Relaxed structures from a DFT study of these cases:
- C on O's site with added H near the interface of amorphous Al2O3 on bixbyite In2O3(001)
- C on O's site near the interface of amorphous Al2O3 on bixbyite In2O3(001)

They can include metastable forms and reference structures, such as a clean host or a free molecule. Learned potentials proposed many of the starting structures, and made any amorphous part.

A periodic cell (Al44CIn48O137, net moment 2 μB), relaxed in HSE06:
230
Lattice="10.1571 0 0 0 10.1571 0 0 0 26.5713" pbc="T T T"
O 1.567 1.094 -0.003
O 9.564 3.18 0.003
O 6.5 3.964 0.192
O 1.937 4.493 0.188
O 3.858 9.43 0.345
In 2.65 7.729 0.93
In 0.093 4.926 1.037
In 0.204 9.801 1.089
In 7.87 2.656 1.154
In 2.711 2.798 1.198
In 5.314 5.393 1.21
In 7.6 7.717 1.15
In 5.264 0.529 1.259
O 9.303 1.209 2.112
O 1.183 6.4 2.126
O 6.305 9.062 2.131
O 4.187 4.012 2.236
O 3.99 6.758 2.299
O 1.709 9.126 2.414
O 3.647 1.32 2.539
O 8.758 4.115 2.483
O 6.767 6.3 2.507
O 9.066 8.63 2.474
O 6.486 1.69 2.638
O 1.374 3.607 2.652
In 7.818 0.095 3.331
In 2.646 5.216 3.302
In 0.481 7.727 3.643
In 9.986 2.657 3.675
In 5.511 7.724 3.65
In 4.905 2.655 3.755
In 2.661 0.131 3.978
In 7.788 5.2 4.042
O 4.007 8.699 4.74
O 1.351 1.683 4.829
O 6.44 3.655 4.818
O 9.106 6.781 4.794
O 6.787 9.159 4.848
O 8.749 1.251 4.864
O 3.654 4.114 4.904
O 1.729 6.332 4.866
O 6.324 6.413 5.221
O 1.256 9.09 5.199
O 4.097 1.308 5.27
O 9.207 4.011 5.252
In 0.159 0.477 6.213
In 2.691 2.682 6.22
In 7.781 2.675 6.217
In 5.224 4.876 6.225
In 0.159 5.563 6.21
In 2.677 7.756 6.198
In 7.757 7.755 6.197
In 5.234 9.944 6.193
O 6.346 1.34 7.171
O 1.275 4.03 7.201
O 4.102 6.419 7.172
O 9.186 9.102 7.158
O 6.806 4.105 7.549
O 8.74 6.345 7.542
O 3.651 9.184 7.529
O 1.724 1.265 7.579
O 9.126 1.712 7.632
O 1.341 6.797 7.626
O 6.417 8.734 7.611
O 4.034 3.643 7.666
In 7.762 0.151 8.385
In 2.689 5.227 8.412
In 4.871 7.774 8.729
In 9.963 7.772 8.738
In 0.507 2.688 8.755
In 5.587 2.69 8.763
In 2.696 0.152 9.093
In 7.783 5.23 9.076
O 6.428 6.806 9.817
O 6.815 1.282 9.925
O 4.035 1.72 9.932
O 9.133 3.655 9.872
O 3.643 6.373 9.921
O 1.344 8.745 9.872
O 8.745 9.202 9.907
O 1.721 4.119 9.977
O 1.272 1.355 10.345
O 6.386 4.053 10.294
O 9.209 6.42 10.309
O 4.1 9.144 10.3
In 5.259 5.593 11.248
In 7.748 7.779 11.249
In 5.223 0.521 11.303
In 2.691 2.684 11.331
In 7.803 2.708 11.274
In 0.157 4.88 11.296
In 2.699 7.808 11.278
In 0.136 9.986 11.275
O 4.152 4.022 12.165
O 6.335 9.139 12.173
O 1.244 6.431 12.345
O 9.21 1.371 12.374
O 6.438 1.805 12.621
O 8.777 4.119 12.649
O 6.824 6.36 12.592
O 4.042 6.819 12.604
O 9.13 8.752 12.6
O 1.703 9.2 12.64
O 1.378 3.654 12.756
O 3.626 1.335 12.855
In 7.716 0.123 13.385
In 2.748 5.28 13.381
In 4.951 2.778 13.822
In 0.42 7.758 13.793
In 10.001 2.755 13.929
In 5.565 7.689 13.888
In 2.505 0.145 14.246
In 7.917 5.32 14.163
O 3.89 4.332 14.823
O 7.051 8.97 14.818
O 8.969 6.987 14.888
C 4.161 8.955 14.993
O 1.098 1.482 15.133
O 6.74 3.57 15.073
O 8.696 1.155 15.193
O 5.766 1.292 15.2
O 2.134 6.334 15.247
O 6.204 6.139 15.251
O 9.376 4.181 15.371
O 1.081 8.985 15.403
Al 7.255 2.002 15.784
Al 8.015 8.088 15.922
Al 10.134 0.214 16.109
Al 4.682 0.367 16.184
Al 6.026 4.726 16.235
Al 3.102 4.997 16.293
O 3.37 1.419 16.509
O 1.63 3.968 16.47
Al 1.716 7.328 16.691
Al 1.859 2.201 16.828
Al 0.062 4.815 16.771
O 9.13 9.082 16.916
O 4.636 4.14 17.163
O 0.167 6.539 17.256
O 7.037 7.655 17.331
O 7.466 4.894 17.382
O 5.617 10.012 17.544
O 0.579 1.136 17.563
O 7.322 2.101 17.553
O 3.019 6.259 17.605
O 1.438 8.58 17.98
Al 9.836 8.151 18.337
Al 8 3.514 18.427
O 9.768 3.998 18.39
Al 7.459 6.338 18.377
Al 5.861 8.441 18.471
O 2.364 2.872 18.574
Al 4.106 3.233 18.582
Al 6.514 0.888 18.729
O 4.175 8.226 18.943
O 5.949 6.521 19.23
Al 0.713 0.739 19.3
Al 3.77 6.426 19.311
Al 2.569 8.774 19.3
O 4.977 1.845 19.39
O 8.765 6.988 19.419
Al 1.051 3.625 19.517
O 6.827 9.437 19.561
O 9.725 9.534 19.625
O 6.891 3.93 19.709
O 4.187 4.594 19.708
O 2.407 0.296 19.781
O 7.678 1.467 20.046
O 2.175 7.277 20.122
O 0.234 2.199 20.222
O 1.8 4.753 20.649
Al 5.886 5.298 20.596
Al 8.209 9.876 20.661
Al 3.915 1.03 20.783
Al 6.471 2.589 20.925
O 4.361 6.369 21.187
Al 8.487 6.84 21.23
O 3.069 2.445 21.532
Al 3.603 4.232 21.493
Al 1.55 6.34 21.467
O 5.529 1.235 21.743
Al 9.287 2.294 21.661
O 7.246 5.73 21.676
O 5.422 3.952 21.785
O 7.839 8.418 21.791
O 3.719 9.503 21.773
O 9.989 6.195 21.948
O 9.139 0.553 22.044
O 7.761 2.997 22.097
Al 3.995 7.741 22.221
O 0.196 3.411 22.578
O 2.356 7.322 22.761
O 1.462 0.944 22.947
Al 1.879 2.817 22.922
Al 6.894 4.246 23.086
O 2.785 4.472 23.071
Al 2.916 0 23.198
Al 10.141 0.06 23.414
Al 9.942 5.002 23.363
Al 6.911 8.331 23.352
Al 5.7 1.202 23.49
O 5.203 7.769 23.518
O 0.107 8.552 23.943
O 6.874 10.044 23.997
O 4.08 0.919 24.129
O 8.409 4.728 24.117
O 6.142 2.744 24.174
O 6.102 5.414 24.155
O 7.94 7.422 24.424
O 0.882 5.847 24.491
Al 1.746 7.647 24.498
O 2.502 9.302 24.625
O 1.674 3.006 24.689
O 9.469 1.023 24.797
Al 4.836 6.356 24.924
Al 2.402 4.771 25.028
Al 7.488 5.845 25.223
Al 7.904 0.338 25.398
O 3.14 6.787 25.371
Al 9.446 7.788 25.4
O 4.196 4.601 25.537
Al 0.448 2.188 25.624
Al 5.305 3.223 25.646
Al 3.205 0.428 25.754
O 6.053 6.727 26.289
O 0.881 8.047 26.309
O 8.608 9.142 26.33
O 4.213 1.957 26.444
O 6.917 1.158 26.533
O 8.796 6.341 26.511

A periodic cell (Al44CIn48O137), relaxed in HSE06:
230
Lattice="10.1571 0 0 0 10.1571 0 0 0 26.5713" pbc="T T T"
O 1.569 1.092 0.005
O 9.565 3.178 -0.002
O 6.501 3.973 0.179
O 1.934 4.479 0.179
O 3.861 9.434 0.345
In 2.658 7.729 0.922
In 0.094 4.927 1.029
In 7.869 2.659 1.144
In 7.598 7.715 1.146
In 0.204 9.796 1.084
In 2.71 2.794 1.195
In 5.313 5.395 1.21
In 5.267 0.534 1.253
O 9.303 1.208 2.107
O 1.186 6.398 2.122
O 6.306 9.065 2.128
O 4.186 4.013 2.23
O 3.99 6.76 2.302
O 1.71 9.124 2.409
O 3.65 1.323 2.536
O 8.756 4.115 2.478
O 6.765 6.302 2.506
O 9.064 8.629 2.472
O 6.487 1.696 2.634
O 1.375 3.609 2.65
In 7.819 0.098 3.323
In 2.645 5.219 3.295
In 0.482 7.728 3.634
In 5.508 7.73 3.644
In 4.906 2.66 3.749
In 9.983 2.66 3.664
In 2.658 0.136 3.969
In 7.789 5.205 4.035
O 4.006 8.708 4.734
O 1.349 1.688 4.818
O 6.438 3.664 4.814
O 9.105 6.786 4.79
O 6.785 9.168 4.843
O 8.745 1.257 4.859
O 3.654 4.123 4.897
O 1.729 6.338 4.861
O 9.206 4.017 5.246
O 6.322 6.422 5.218
O 1.253 9.095 5.192
O 4.096 1.318 5.264
In 0.157 0.485 6.201
In 2.689 2.692 6.208
In 7.779 2.684 6.207
In 5.221 4.888 6.217
In 0.157 5.57 6.2
In 2.674 7.766 6.189
In 7.754 7.765 6.188
In 5.232 9.954 6.183
O 6.343 1.352 7.166
O 1.273 4.04 7.191
O 4.102 6.434 7.17
O 9.181 9.112 7.15
O 6.806 4.117 7.544
O 8.737 6.354 7.537
O 3.649 9.195 7.518
O 1.718 1.277 7.561
O 9.121 1.722 7.625
O 1.339 6.804 7.616
O 6.414 8.747 7.604
O 4.032 3.664 7.654
In 7.755 0.165 8.372
In 2.689 5.243 8.4
In 0.5 2.704 8.738
In 4.867 7.791 8.721
In 9.956 7.777 8.724
In 5.591 2.711 8.752
In 2.693 0.169 9.072
In 7.78 5.242 9.074
O 6.422 6.824 9.811
O 1.337 8.758 9.836
O 6.819 1.3 9.928
O 4.037 1.739 9.887
O 9.132 3.666 9.868
O 3.642 6.388 9.925
O 8.727 9.211 9.893
O 1.713 4.148 9.962
O 1.27 1.376 10.317
O 6.387 4.072 10.296
O 9.203 6.433 10.309
O 4.093 9.161 10.29
In 7.732 7.792 11.243
In 0.114 10.009 11.226
In 5.221 0.545 11.28
In 2.698 2.726 11.284
In 7.803 2.728 11.278
In 0.147 4.886 11.298
In 5.263 5.628 11.256
In 2.688 7.815 11.253
O 4.152 4.069 12.146
O 6.315 9.16 12.181
O 1.243 6.436 12.346
O 9.226 1.385 12.371
O 6.453 1.815 12.639
O 6.815 6.387 12.595
O 4.036 6.875 12.638
O 9.113 8.768 12.577
O 1.645 9.204 12.564
O 3.647 1.387 12.74
O 1.371 3.654 12.741
O 8.773 4.127 12.653
In 7.734 0.13 13.366
In 2.751 5.289 13.376
In 4.95 2.787 13.803
In 0.393 7.771 13.764
In 10.028 2.749 13.949
In 5.544 7.748 13.916
In 2.545 0.125 14.076
In 7.899 5.324 14.155
O 3.816 4.248 14.805
O 7.071 8.979 14.811
O 8.954 6.993 14.869
C 4.213 9.251 14.994
O 6.715 3.536 15.092
O 5.703 1.24 15.221
O 8.733 1.166 15.186
O 1.224 1.452 15.159
O 6.151 6.125 15.222
O 2.223 6.357 15.25
O 9.369 4.18 15.359
O 1.117 8.933 15.39
Al 7.238 1.954 15.782
Al 8.036 8.104 15.93
Al 0.051 0.19 16.108
Al 6.037 4.731 16.249
Al 3.1 4.988 16.291
Al 4.662 0.43 16.381
O 1.613 3.965 16.458
Al 1.679 7.303 16.688
Al 0.042 4.795 16.779
O 3.558 1.666 16.92
Al 1.884 2.224 16.884
O 9.161 9.093 16.913
O 4.628 4.209 17.151
O 0.127 6.528 17.226
O 7.074 7.64 17.333
O 7.481 4.883 17.373
O 0.621 1.116 17.564
O 7.312 2.063 17.555
O 2.918 6.212 17.636
O 5.637 9.969 17.645
O 1.45 8.565 17.974
Al 7.985 3.487 18.419
O 9.743 3.994 18.397
Al 7.537 6.329 18.375
Al 9.85 8.17 18.359
Al 4.062 3.115 18.467
Al 5.883 8.361 18.546
O 2.287 2.914 18.624
Al 6.538 0.846 18.785
O 4.167 8.126 18.953
Al 0.739 0.756 19.315
Al 3.621 6.337 19.332
O 6.073 6.543 19.282
Al 2.582 8.756 19.305
O 5.006 1.837 19.428
O 8.827 6.985 19.435
Al 1.004 3.649 19.555
O 6.859 9.393 19.611
O 9.75 9.547 19.634
O 6.904 3.91 19.708
O 4.185 4.538 19.652
O 2.434 0.286 19.768
O 7.693 1.447 20.071
O 2.116 7.288 20.146
O 0.215 2.197 20.237
O 1.801 4.781 20.647
Al 5.884 5.272 20.558
Al 8.235 9.852 20.69
Al 3.927 1.024 20.792
Al 6.45 2.575 20.92
O 4.313 6.319 21.16
Al 8.48 6.813 21.24
O 3.062 2.431 21.529
Al 3.602 4.219 21.461
Al 1.533 6.34 21.506
Al 9.263 2.276 21.669
O 7.234 5.702 21.684
O 5.529 1.213 21.759
O 5.413 3.94 21.769
O 7.863 8.393 21.816
O 3.719 9.477 21.767
O 9.976 6.172 21.972
O 9.141 0.537 22.067
O 7.742 2.981 22.102
Al 3.995 7.712 22.203
O 0.189 3.393 22.58
O 2.363 7.315 22.78
O 1.47 0.923 22.942
Al 1.878 2.8 22.913
Al 6.887 4.25 23.07
O 2.776 4.458 23.055
Al 2.922 10.132 23.198
Al 10.154 0.044 23.426
Al 9.937 4.978 23.378
Al 6.914 8.313 23.359
Al 5.704 1.189 23.5
O 5.205 7.745 23.498
O 0.106 8.532 23.948
O 6.875 10.026 24.006
O 4.084 0.895 24.132
O 8.403 4.71 24.125
O 6.135 2.736 24.174
O 6.096 5.4 24.161
O 7.933 7.403 24.439
O 0.887 5.827 24.497
Al 1.747 7.642 24.515
O 2.487 9.302 24.635
O 1.677 2.986 24.682
O 9.478 1.007 24.807
Al 4.83 6.35 24.923
Al 2.395 4.744 25.015
Al 7.481 5.821 25.234
Al 7.907 0.328 25.4
O 3.146 6.803 25.392
Al 9.441 7.773 25.403
O 4.183 4.6 25.525
Al 0.45 2.18 25.627
Al 5.3 3.23 25.636
Al 3.205 0.428 25.753
O 6.047 6.723 26.291
O 0.875 8.035 26.314
O 8.607 9.131 26.332
O 4.215 1.96 26.44
O 6.925 1.153 26.534
O 8.794 6.328 26.519

A periodic cell (Al44CIn48O137, charge -1, net moment 1 μB), relaxed in HSE06:
230
Lattice="10.1571 0 0 0 10.1571 0 0 0 26.5713" pbc="T T T"
O 1.564 1.08 0.003
O 9.559 3.163 0
O 6.493 3.95 0.195
O 1.928 4.473 0.171
O 3.854 9.421 0.347
In 2.648 7.716 0.917
In 0.089 4.914 1.026
In 7.59 7.703 1.143
In 0.198 9.785 1.085
In 7.865 2.644 1.151
In 2.704 2.788 1.192
In 5.301 5.384 1.2
In 5.259 0.523 1.257
O 9.298 1.196 2.111
O 1.176 6.387 2.122
O 6.299 9.053 2.127
O 4.177 4.005 2.232
O 3.982 6.75 2.295
O 1.703 9.114 2.411
O 3.64 1.314 2.537
O 8.75 4.107 2.479
O 6.755 6.29 2.502
O 9.056 8.618 2.472
O 6.478 1.684 2.639
O 1.366 3.6 2.645
In 7.812 0.087 3.329
In 2.636 5.21 3.299
In 0.475 7.719 3.639
In 5.5 7.72 3.647
In 9.976 2.654 3.672
In 4.897 2.652 3.754
In 2.65 0.128 3.975
In 7.78 5.198 4.038
O 3.996 8.698 4.731
O 1.342 1.682 4.82
O 6.43 3.657 4.814
O 9.094 6.78 4.79
O 6.775 9.159 4.842
O 8.737 1.252 4.86
O 3.645 4.114 4.897
O 1.72 6.332 4.86
O 9.198 4.012 5.247
O 6.313 6.414 5.215
O 1.243 9.089 5.193
O 4.086 1.309 5.265
In 0.148 0.479 6.213
In 2.682 2.686 6.219
In 7.77 2.68 6.219
In 5.213 4.882 6.226
In 0.145 5.566 6.213
In 2.664 7.76 6.198
In 7.745 7.759 6.199
In 5.222 9.948 6.193
O 6.335 1.348 7.166
O 1.265 4.034 7.193
O 4.092 6.429 7.169
O 9.169 9.107 7.152
O 6.798 4.117 7.546
O 8.723 6.348 7.538
O 3.637 9.192 7.515
O 1.71 1.271 7.561
O 9.115 1.718 7.626
O 1.324 6.798 7.617
O 6.402 8.742 7.604
O 4.026 3.659 7.654
In 7.744 0.162 8.39
In 2.68 5.238 8.416
In 4.854 7.788 8.737
In 9.941 7.774 8.744
In 0.492 2.699 8.754
In 5.583 2.712 8.771
In 2.681 0.164 9.085
In 7.766 5.247 9.091
O 6.411 6.827 9.815
O 1.329 8.755 9.833
O 6.809 1.307 9.928
O 4.024 1.736 9.884
O 9.121 3.666 9.867
O 3.631 6.388 9.923
O 8.717 9.207 9.899
O 1.704 4.136 9.966
O 1.258 1.37 10.319
O 6.377 4.077 10.3
O 9.189 6.431 10.311
O 4.082 9.16 10.287
In 0.104 10.006 11.249
In 5.2 0.549 11.305
In 2.692 2.712 11.309
In 7.801 2.734 11.294
In 0.137 4.883 11.309
In 5.262 5.636 11.292
In 2.679 7.816 11.269
In 7.704 7.797 11.277
O 4.145 4.062 12.149
O 6.308 9.18 12.182
O 1.228 6.433 12.335
O 9.216 1.387 12.377
O 6.445 1.833 12.635
O 6.808 6.384 12.603
O 4.025 6.87 12.631
O 9.098 8.767 12.585
O 1.63 9.201 12.565
O 3.643 1.374 12.744
O 1.37 3.654 12.747
O 8.779 4.127 12.662
In 7.71 0.146 13.382
In 2.744 5.292 13.379
In 4.946 2.777 13.825
In 0.373 7.755 13.765
In 10.046 2.744 13.976
In 5.429 7.815 14.04
In 2.593 0.033 14.124
In 7.89 5.34 14.157
O 3.848 4.282 14.806
O 7.082 9.001 14.819
O 8.947 6.985 14.898
O 6.768 3.602 15.085
O 8.755 1.195 15.194
O 5.761 1.341 15.247
O 1.247 1.441 15.173
O 6.146 6.162 15.236
O 2.143 6.312 15.231
C 4.091 9.129 15.159
O 9.414 4.201 15.373
O 1.033 8.905 15.399
Al 7.281 2.022 15.795
Al 8.031 8.119 15.932
Al 0.045 0.191 16.114
Al 6.037 4.761 16.241
Al 4.687 0.416 16.295
Al 3.119 5.014 16.288
O 1.659 3.967 16.495
Al 1.728 7.387 16.627
Al 0.102 4.838 16.774
O 3.609 1.689 16.935
Al 1.914 2.207 16.877
O 9.136 9.106 16.942
O 4.647 4.219 17.155
O 0.191 6.566 17.251
O 7.04 7.664 17.326
O 7.482 4.919 17.374
O 0.63 1.118 17.567
O 7.38 2.111 17.571
O 3.023 6.295 17.58
O 5.704 10.054 17.597
O 1.463 8.608 17.963
Al 9.871 8.151 18.336
Al 4.073 3.081 18.43
Al 8.023 3.548 18.411
O 9.777 4.034 18.401
Al 7.464 6.355 18.374
Al 5.88 8.472 18.464
O 2.302 2.882 18.643
Al 6.587 0.889 18.767
O 4.208 8.216 18.96
O 5.949 6.486 19.221
Al 0.753 0.743 19.308
Al 3.807 6.378 19.259
Al 2.595 8.758 19.283
O 5.044 1.845 19.444
O 8.772 6.985 19.421
Al 1.021 3.637 19.549
O 6.874 9.408 19.587
O 9.768 9.525 19.644
O 6.936 3.909 19.717
O 4.189 4.516 19.65
O 2.445 0.281 19.785
O 7.719 1.441 20.099
O 2.171 7.276 20.11
O 0.218 2.187 20.229
Al 5.878 5.238 20.554
O 1.796 4.747 20.68
Al 8.246 9.842 20.677
Al 3.937 1.016 20.784
Al 6.448 2.561 20.915
O 4.34 6.31 21.162
Al 8.476 6.811 21.224
Al 3.59 4.211 21.443
Al 1.544 6.345 21.449
O 3.069 2.413 21.538
Al 9.249 2.261 21.643
O 7.224 5.708 21.67
O 5.533 1.2 21.766
O 5.415 3.923 21.772
O 7.855 8.388 21.809
O 3.732 9.468 21.778
O 9.983 6.176 21.942
O 9.145 0.525 22.069
O 7.738 2.971 22.11
Al 3.996 7.701 22.187
O 0.183 3.376 22.575
O 2.36 7.298 22.758
Al 1.878 2.79 22.908
O 1.473 0.913 22.954
Al 6.882 4.24 23.061
O 2.801 4.43 23.074
Al 2.929 10.125 23.196
Al 9.943 4.974 23.346
Al 6.908 8.309 23.348
Al 10.155 0.037 23.423
Al 5.702 1.182 23.502
O 5.201 7.732 23.499
O 0.108 8.524 23.947
O 6.869 10.016 24.01
O 4.086 0.884 24.143
O 8.408 4.718 24.105
O 6.136 2.724 24.185
O 6.096 5.386 24.162
O 7.931 7.405 24.433
O 0.886 5.82 24.481
Al 1.748 7.623 24.49
O 2.492 9.283 24.629
O 1.669 2.975 24.682
O 9.473 0.992 24.811
Al 4.831 6.346 24.913
Al 2.399 4.731 25.001
Al 7.487 5.822 25.216
Al 7.902 0.315 25.4
O 3.143 6.787 25.377
Al 9.443 7.766 25.398
O 4.188 4.593 25.546
Al 0.444 2.169 25.623
Al 5.298 3.217 25.642
Al 3.2 0.412 25.75
O 6.048 6.716 26.286
O 0.872 8.027 26.315
O 8.605 9.119 26.333
O 4.21 1.948 26.445
O 6.923 1.135 26.541
O 8.792 6.318 26.511

A periodic cell (Al44CIn48O137, charge -1, net moment 1 μB), relaxed in HSE06:
230
Lattice="10.1571 0 0 0 10.1571 0 0 0 26.5713" pbc="T T T"
O 1.569 1.071 0.007
O 9.579 3.158 -0.001
O 6.514 3.952 0.197
O 1.947 4.487 0.182
O 3.86 9.423 0.35
In 2.652 7.718 0.905
In 0.095 4.925 1.004
In 7.88 2.648 1.147
In 7.587 7.704 1.133
In 0.203 9.782 1.079
In 2.711 2.789 1.184
In 5.29 5.381 1.173
In 5.266 0.529 1.251
O 9.307 1.197 2.116
O 1.175 6.385 2.126
O 6.302 9.057 2.127
O 4.184 4.008 2.237
O 3.981 6.753 2.289
O 1.707 9.116 2.417
O 3.649 1.316 2.538
O 8.764 4.112 2.477
O 6.75 6.29 2.495
O 9.056 8.618 2.472
O 6.487 1.687 2.641
O 1.381 3.594 2.651
In 7.818 0.09 3.322
In 2.639 5.213 3.29
In 0.479 7.723 3.631
In 5.499 7.72 3.634
In 4.905 2.657 3.747
In 9.983 2.659 3.665
In 2.654 0.132 3.969
In 7.784 5.204 4.025
O 4.004 8.703 4.736
O 1.347 1.686 4.825
O 6.435 3.664 4.816
O 9.099 6.785 4.79
O 6.78 9.166 4.842
O 8.741 1.257 4.862
O 3.652 4.124 4.903
O 1.728 6.338 4.864
O 9.201 4.02 5.247
O 6.316 6.422 5.214
O 1.249 9.095 5.198
O 4.092 1.318 5.267
In 0.153 0.487 6.207
In 2.687 2.696 6.212
In 7.775 2.689 6.212
In 5.217 4.889 6.22
In 0.151 5.575 6.206
In 2.669 7.768 6.194
In 7.75 7.767 6.188
In 5.23 9.956 6.184
O 6.336 1.359 7.174
O 1.273 4.048 7.19
O 4.1 6.436 7.182
O 9.175 9.117 7.153
O 6.799 4.126 7.547
O 8.729 6.363 7.538
O 3.644 9.201 7.521
O 1.719 1.285 7.57
O 9.12 1.725 7.625
O 1.332 6.81 7.624
O 6.411 8.752 7.603
O 4.027 3.663 7.665
In 7.75 0.174 8.382
In 2.689 5.254 8.414
In 0.497 2.716 8.742
In 4.866 7.802 8.73
In 9.947 7.794 8.736
In 5.584 2.724 8.769
In 2.693 0.179 9.085
In 7.764 5.264 9.082
O 9.119 3.684 9.843
O 6.417 6.85 9.827
O 1.337 8.775 9.836
O 6.806 1.314 9.933
O 4.033 1.752 9.934
O 3.646 6.402 9.948
O 8.723 9.234 9.903
O 1.712 4.158 9.959
O 1.27 1.393 10.326
O 6.365 4.097 10.299
O 9.185 6.461 10.306
O 4.109 9.182 10.287
In 5.218 0.562 11.322
In 2.692 2.73 11.31
In 7.79 2.741 11.276
In 0.129 4.918 11.279
In 5.268 5.66 11.3
In 2.704 7.847 11.27
In 7.708 7.832 11.274
In 0.132 10.022 11.254
O 4.152 4.077 12.176
O 6.292 9.191 12.241
O 1.239 6.471 12.331
O 9.215 1.403 12.373
O 8.729 4.159 12.59
O 6.794 6.436 12.609
O 9.114 8.792 12.573
O 1.738 9.254 12.553
O 6.437 1.841 12.651
O 1.361 3.695 12.697
O 4.019 6.897 12.69
O 3.631 1.406 12.849
In 2.712 5.306 13.334
In 7.731 0.147 13.404
In 0.425 7.85 13.784
In 4.966 2.837 13.852
In 9.996 2.816 13.919
In 7.876 5.398 14.12
In 5.427 7.828 14.109
In 2.499 0.223 14.19
O 3.782 4.388 14.8
O 9.007 7.031 14.896
O 7.077 8.997 14.869
O 6.752 3.576 15.092
O 9.532 4.443 15.139
O 0.896 9.366 15.121
O 8.687 1.279 15.182
O 1.217 1.74 15.193
O 6.137 6.114 15.242
O 5.64 1.308 15.271
O 1.677 6.553 15.311
C 3.82 8.877 15.383
Al 7.174 1.985 15.825
Al 8.129 8.171 15.979
Al 10.108 0.371 16.116
Al 0.379 5.49 16.122
Al 4.568 0.409 16.347
Al 6.141 4.756 16.328
Al 3.273 4.846 16.41
O 1.639 4.187 16.505
Al 2.544 7.721 16.454
O 3.481 1.692 16.92
Al 1.804 2.378 16.893
O 9.22 9.186 16.942
O 4.726 4.058 17.145
O 7.213 7.541 17.333
O 7.542 4.789 17.394
O 3.353 6.324 17.392
O 9.835 6.542 17.383
O 0.577 1.238 17.575
O 7.324 2.021 17.579
O 5.632 9.888 17.551
O 1.627 8.536 17.755
Al 8.187 6.258 18.129
Al 10.039 8.185 18.364
Al 4.053 3.01 18.483
Al 8.022 3.44 18.498
Al 5.998 8.248 18.497
O 2.25 3.003 18.621
Al 6.527 0.78 18.745
O 9.594 4.084 18.861
O 4.201 8.141 18.998
Al 4.139 6.3 19.137
O 5.982 6.422 19.144
Al 0.789 0.818 19.311
Al 2.579 8.741 19.265
O 4.981 1.726 19.403
O 8.836 7.118 19.541
O 6.896 9.342 19.549
Al 0.965 3.714 19.64
O 4.214 4.481 19.605
O 9.824 9.605 19.577
O 2.478 0.295 19.701
O 6.821 3.776 19.697
O 7.681 1.384 20.072
O 1.646 7.563 20.097
O 0.329 2.167 20.34
Al 5.983 5.164 20.476
Al 8.284 9.827 20.63
O 1.835 4.843 20.715
Al 3.907 1.005 20.779
Al 6.461 2.507 20.936
O 4.22 6.325 21.072
Al 8.474 6.832 21.247
Al 3.59 4.298 21.442
Al 1.453 6.457 21.393
O 3.073 2.446 21.509
O 7.234 5.691 21.644
Al 9.301 2.269 21.682
O 5.51 1.194 21.772
O 5.419 3.948 21.767
O 7.844 8.412 21.823
O 3.708 9.465 21.759
O 9.951 6.183 22.006
O 9.154 0.519 22.059
O 7.758 2.958 22.103
Al 3.988 7.694 22.16
O 0.216 3.389 22.62
O 2.357 7.297 22.736
Al 1.924 2.798 22.919
O 1.486 0.914 22.965
Al 6.884 4.252 23.034
O 2.87 4.407 23.129
Al 2.926 10.105 23.197
Al 6.904 8.325 23.346
Al 0.005 0.03 23.41
Al 9.955 4.984 23.366
Al 5.692 1.184 23.506
O 5.199 7.722 23.465
O 0.117 8.52 23.951
O 6.855 10.022 24.023
O 4.079 0.874 24.143
O 8.407 4.718 24.105
O 6.136 2.724 24.181
O 6.097 5.386 24.156
O 7.928 7.414 24.433
O 0.901 5.819 24.506
Al 1.753 7.607 24.47
O 2.498 9.266 24.634
O 1.704 2.961 24.705
O 9.479 0.988 24.803
Al 4.839 6.352 24.903
Al 2.425 4.726 25.004
Al 7.491 5.825 25.205
Al 7.906 0.319 25.396
O 3.153 6.787 25.369
Al 9.447 7.771 25.396
Al 0.455 2.159 25.613
Al 5.318 3.219 25.645
O 4.217 4.608 25.6
Al 3.2 0.407 25.747
O 6.055 6.727 26.279
O 0.868 8.034 26.332
O 8.604 9.122 26.333
O 4.221 1.948 26.445
O 6.935 1.14 26.546
O 8.796 6.32 26.506
